First-principles data

Task: estimate the RPA@r2SCAN result for Ni2In-type SrF2 in P63/mmc.
Answer: relative energy (fluorite-type polymorph taken as zero) 151.8 meV atom⁻¹